Simulation summary

Within TASK on r2SCAN geometries, GaN (P63mc) with Zn on 2.78% of the Ga sites (1.2×10²¹ cm⁻³) (periodic array of neutral dopants, at the undoped r2SCAN lattice, no spin-orbit coupling) (remark: not checked against measurements) is found to have a fraction of spectral weight remaining in the unfolded band at the Fermi surface (FS) of 64 %, a Zn-derived fraction of the band at the Fermi level E_F of 8.4 % and a projected weight of the undoped band on the atom to be replaced, at the Fermi surface of 0.6 %. Within LC-ωPBE-D3(BJ)/SMD//B3LYP-D4 with no outer waters, the exchange reaction C₄H₆O₆ + [AsO₂(OH)₂]⁻ ⇌ H₂O + [As(C₄H₃O₆)(OH)₃]⁻ in aq. solution (ligand, in any protonation state: L-tartrate) (remark: not checked against measurements, and ωB97M-V/SMD's mean absolute error on binding constants is 8.1 log units) is found to have a base-10 logarithm of the equilibrium constant at 25 °C of 4.6. the reaction SiHBr2* → SiBr2* + H* on Si-terminated tetragonal MoSi2(112) was studied in rev-vdW-DF2, where its Si-H bond length in the transition state (breaking bond) equals 1.64 angstrom, its magnitude of the imaginary frequency at the transition state in the rigid-slab approximation equals 35 1/cm, its net Bader charge on the adsorbate in the activated complex equals -0.35 e and its zero-point vibrational energy correction to the forward reaction barrier equals -0.06 eV. the polar Pca2₁ phase of ZrO₂ with 6.25 cat.% La and compensating vacancies on 1.56% of O sites, the La filling adjacent cation planes perpendicular to b in turn (stress-free Zr₃₀La₂O₆₃ cell, monodomain, 1 = long axis, 3 = polarization direction with fluorite as the nonpolar reference) was studied in GGA-PBEsol (remark: not checked against measurements), where its elastic tensor component C11 equals 328 GPa, its elastic tensor component C22 equals 351 GPa, its elastic tensor component C33 equals 347 GPa, its elastic tensor component C23 equals 124 GPa, its elastic tensor component C13 equals 104 GPa and its elastic tensor component C12 equals 133 GPa. Within r²SCAN, an In atom (bonded to 6 O at 2.12 to 2.27 Å) in amorphous In-Ga-Zn oxide (In:Ga:Zn = 3:1:1) (defect-free, quenched sample 2) (remark: such values missed their lab check, which had only other elements; a learned potential made the glass) is found to have a C_Q(¹¹⁵In) of -128 MHz and an asymmetry parameter η of the electric field gradient tensor of 0.31. Within HSE, interstitial O in InAl7N8 (Cm) (an ordered alloy) (remark: a lower state may be missing; the host's gap may be too narrow; this method missed its lab check) is found to have a (+1/0) thermodynamic transition level above the valence band edge of 1.29 eV, a (+1/0) thermodynamic transition level below the conduction band edge of 3.26 eV, a (0/-2) thermodynamic transition level above the valence band edge of 2.93 eV and a (0/-2) thermodynamic transition level below the conduction band edge of 1.62 eV. the reaction Co(Me-amd)* → Co* + Me-amd* on Al/Co-terminated CoAl(110) (Me-amd: N,N'-dimethylacetamidinate) was studied in rev-vdW-DF2 (remark: this method puts whole depositions too far uphill; the program warned about an electronic state), where its reaction energy with each species adsorbed separately equals -0.27 eV. Within r²SCAN, alumina (R3̄c) (corundum-type, isotropic in-plane tensile strain in (0001), zero stress normal to the plane) (remark: past the first instability in r2SCAN) is found to have a d(Al–O) of the most stretched bond at biaxial strain ε = 16% of 2.098 angstrom, a d(Al–O) of the most stretched bond at biaxial strain ε = 18% of 2.156 angstrom, a d(Al–O) of the most stretched bond at biaxial strain ε = 19.1% of 2.188 angstrom, a d(Al–O) of the most stretched bond at biaxial strain ε = 19.6% of 2.203 angstrom, a d(Al–O) of the most stretched bond at biaxial strain ε = 20% of 2.216 angstrom and a d(Al–O) of the most stretched bond at biaxial strain ε = 20.5% of 2.235 angstrom. Within HSE06 (partly with r2SCAN force constants) + T-matrix and Boltzmann transport, Er on In's site in ZnInGaO4 (R3m) (ordered model, neutral, 1e20 defects/cm³) (remark: the same calculation in r2SCAN missed its lab check; the real, disordered material conducts heat much less well) is found to have an average rate of phonon scattering by defects at 0.5 THz from bond-stiffness changes alone of 0.0013 ns⁻¹, an average rate of phonon scattering by defects at 1 THz from bond-stiffness changes alone of 0.019 ns⁻¹, an average rate of phonon scattering by defects at 1.5 THz from bond-stiffness changes alone of 0.092 ns⁻¹, an average rate of phonon scattering by defects at 2 THz from bond-stiffness changes alone of 5.4 ns⁻¹, an average rate of phonon scattering by defects at 3 THz from bond-stiffness changes alone of 15 ns⁻¹ and an average rate of phonon scattering by defects at 4 THz from bond-stiffness changes alone of 11 ns⁻¹. Within r2SCAN ΔSCF on r2SCAN+rVV10 geometries, a Cl atom (in Cl3Hf; bonded to Hf, and to Zr of the surface) of the adsorbed product of the step O-H* + HfCl4 → O-HfCl3* + HCl on hydroxylated m-ZrO₂(1̄11) at a bridging OH coverage of 4.5 nm⁻² (adsorbate coverage of 0.75 per nm²) (remark: its lab check passed, but had no case like this; the product may have lower forms) is found to have a Cl 2p3/2 core ionization energy (relative to the vacuum level of the surface with no adsorbate, calibrated using one experimental peak) of 202.97 eV. breakdown of CHNH₂ already adsorbed on Al/Ni-terminated NiAl(110) into NH₂* and CH* was studied in harmonic transition-state theory on optB88-vdW//rev-vdW-DF2 (remark: the same calculation in rev-vdW-DF2 missed its lab check on barriers), where its decadic logarithm of the forward rate coefficient in s⁻¹ at 200 °C equals 4.8, its decadic logarithm of the forward rate coefficient in s⁻¹ at 300 °C equals 6.4, its decadic logarithm of the forward rate coefficient in s⁻¹ at 400 °C equals 7.6 and its log10 k_b (s⁻¹ per site, unit coverages) at 300 °C equals 1.1. Within r2SCAN+rVV10, the reaction Zr-O + H2O → Zr-OH + H-O of one molecule with one Zr-O bond in amorphous Zr2Al2O7 (at one 2.06 Å bond picked as typical, with the attacked Zr bonded to 8 O, and the leaving O to 3 Zr at angles of 111° and 121° to the bond) (remark: barely checked against measurements; a learned potential made the glass; other bonds change too; probably about 0.2 eV too low, to judge by coupled cluster on molecules; the search is unsure in glasses with a metal; the highest of 2 saddles; includes the molecule's move from another atom, where it may react more easily; the attacked bond doesn't fully break; a higher saddle may lie on the way) is found to have an activation energy relative to the molecule's lowest-energy state next to the bond of 1.22 eV. Within HISS, an In vacancy defect in ZB indium phosphide (μ_tot(q = 0) = 1 μB, μ_tot(q = -1) = 2 μB, q = 0 in a metastable atomic configuration) (remark: the same atoms are lower as another defect; may be a broken-symmetry spin state; the spin is unsure; the carrier changes its orbital on the way; from an extrapolated curve; such barriers missed their lab check, and real ones can be far lower) is found to have a classical hole capture barrier at charge -1 from the configuration coordinate diagram of 0.07 eV. Within DD-PBE0, O_i in a-In-Ga-Zn-O (In:Ga:Zn = 2:1:3) (at a site where it rests at charge 0 as a peroxide ion, with O bonded to Ga at 1.91 Å, In at 2.38 Å, and O bonded to Zn at 2.01 Å, Zn at 2.02 Å, Zn at 2.15 Å, Fermi level at the conduction band minimum, against ½O2) (remark: a learned potential made the glass; not checked against measurements, and a related check on crystals missed; a single hole may be bound too weakly; one site in one model; includes a lasting rearrangement of the glass) is found to have an E^f (q = -1) of 0.46 eV. Within LAK on r2SCAN geometries, a Ga atom (bonded to 4 O; 3.10 Å from the defect) at interstitial H (charge +1; as a hydroxyl; nearest metals Ga at 2.4 Å, In at 2.6 Å, In at 2.6 Å, Zn at 2.7 Å and Zn at 2.9 Å) in amorphous InGaZnO_x (In/Ga/Zn molar ratio 1/3/6) (remark: such values missed their lab check; a learned potential made the glass) is found to have a ⁷¹Ga quadrupole coupling C_Q (eQV_zz/h) of 19.8 MHz. 4H-SiC (P63mc) with Al on 2.08% of the Si sites (1.0×10²¹ cm⁻³) (periodic array of neutral dopants, site beside 4 C (hexagonal), at the undoped r2SCAN lattice, site symmetry 3m, no spin-orbit coupling) was studied in r²SCAN (remark: not checked against measurements; another form is close in energy, and other methods may prefer it), where its doping-induced valence band edge shift (aligned at the host cores) equals 0.064 eV, its VBM spectral weight equals 95 %, its Al-projected weight of the valence-band edge equals 1.3 %, its doping-induced conduction band edge shift (aligned at the host cores) equals 0.059 eV, its fraction of spectral weight preserved at the conduction band edge equals 100 % and its Al contribution to the conduction band minimum equals 0.6 %. Within HISS, near-interfacial V_O defect with one H atom added, a-SiO₂ on a-InGaZnO₄, model #2 (1.7 Å from interface 1 on the amorphous SiO₂ side) (remark: one site in one model; shallow levels aren't counted; the passivant doesn't stay bonded at the defect; includes a wider rearrangement of the stack; its depth differs with its charge) is found to have a stable defect charge at E_F − E_V = 0, with E_V that of a-InGaZnO₄ of 3 e and an equilibrium charge state at E_F = E_C in a-InGaZnO₄ of -1 e. the gas-phase dissociative ionization e⁻ + MoCpMe(CO)3 → MoCpMe(CO)2 + CO⁺ + 2 e⁻ was studied in PBE0-D3(BJ)//ωB97X-D3(BJ) (remark: not checked against measurements), where its minimum energy thermochemically required for the reaction at 0 K equals 15.74 eV. Within RPBE//rev-vdW-DF2, B–N bond scission of BN* to B* + N* over Rh(111) is found to have an activation energy from the adsorbed reactant of 1.17 eV. The reaction RuCpEt(CO)2 → Ru(C5H5)Et(CO)* + CO (RuCpEt(CO)2 = dicarbonyl(cyclopentadienyl)(ethyl)ruthenium) at a full inhibitor layer of acetic acid (bound by AcOH + OH* → C2H3O2* + H2O; 0.7 per nm²) on methylated a-SiO₂ slab modeling SiOCH, bearing 2.8 Si-CH₃ groups and 1.4 OH groups per nm² (supercell area of 1.45 nm²) was studied in rev-vdW-DF2//r2SCAN+rVV10 (remark: not checked against measurements; one patch of a glass that a learned potential made; the slab may have a lower form), where its reaction energy to the adsorbed products, relative to the separated reactants equals 1.55 eV and its reaction energy between isolated reactants and isolated products equals 1.78 eV. Within r2SCAN + T-matrix and Boltzmann transport, Co on Al's site in wurtzite AlN (P63mc) (charge -1, 3 unpaired electrons, no free-carrier scattering, 1e20 defects/cm³) (remark: this method missed its lab check on dopants that give free carriers; the defect's scattering is probably a little low; leaves out scattering by the defect's spin or reorientation) is found to have a mean defect scattering rate of 2 THz phonons of 0.41 ns⁻¹, a mean defect scattering rate of 3 THz phonons of 3.5 ns⁻¹, a mean defect scattering rate of 4 THz phonons of 37 ns⁻¹, a mean defect scattering rate of 6 THz phonons of 140 ns⁻¹, a mean defect scattering rate of 8 THz phonons of 81 ns⁻¹ and a mean defect scattering rate of 12 THz phonons of 94 ns⁻¹. A Sn-on-C substitution in 3C-silicon carbide (F4̄3m) was studied in r2SCAN with HSE06 band edges, where its (+2/+1) thermodynamic transition level above the valence band edge equals 0.68 eV, its (+2/+1) thermodynamic transition level below the conduction band edge equals 1.55 eV, its (+1/0) thermodynamic transition level above the valence band edge equals 1.11 eV and its (+1/0) thermodynamic transition level below the conduction band edge equals 1.11 eV. Within G0W0@r2SCAN + r2SCAN relaxation energies, a Ba-on-Ga substitution in wurtzite gallium nitride (P6₃mc) (remark: the host's gap may be too narrow; not converged with the cell's size; not checked against measurements) is found to have a (0/-1) thermodynamic transition level above the valence band edge of 1.13 eV. An In atom (with a share of the trapped electrons; neighbours O at 2.16, 2.18, 2.26, 2.33 and 2.62 Å; nearest metal In at 2.76 Å; 2.53 Å from the defect) at interstitial H (charge -1; as a hydroxyl; nearest metals In at 2.5 Å, In at 2.6 Å, In at 2.6 Å, In at 2.7 Å and In at 3.0 Å) in amorphous In-Zn-O with In:Zn = 5:1 was studied in r²SCAN (remark: such values missed their lab check, which had only other elements; a learned potential made the glass; it may ionize in a larger cell; metals trap two of the electrons, and in HSE06 such forms are almost never as stable as charge +1; includes a lasting rearrangement of the glass), where its C_Q(¹¹⁵In) equals -307 MHz and its asymmetry parameter η of the electric field gradient tensor equals 0.38.